Calculated properties

GGA-PBEsol gives a neutral vacant sulfur site (Va_S) (next to 4 Cd) in rhombohedral MgCd₅S₂Se₄ [R3, rhombohedral] (vs. pure elements, 24 atoms/cell) a ΔE_f of 2.88 eV.